| compound | space group | functional | result |
|---|---|---|---|
| NO2Cl | P2_1 | HSE06 hybrid DFT | computed E_g (direct) 4.77 eV |
| Sn4Sb3 | R-3m | r2SCAN meta-GGA | intrinsic resistivity at 300 K 17.9 micro-ohm cm |
| Ti2TaN3 | P-3m1 | r2SCAN meta-GGA | D_calc 8.93 g/cc; energy relative to the most stable decomposition products 107 meV per atom; cohesive energy of the solid 6.92 eV per atom; density of states at the Fermi level 0.42 per eV per atom |
| LiIr3 | Imm2 | linear response in PBEsol | electron-phonon coupling constant 0.44 |
| Ge2ICl3 | Cm | r²SCAN+rVV10 with independent particles and HSE06's gap, where absorption reaches 1 per μm | optical absorption edge taken at α = 1 μm⁻¹ 1.68 eV |
| AgTe2 | C2/m | r2SCAN meta-GGA | formation energy from the elements 0.01 eV per atom |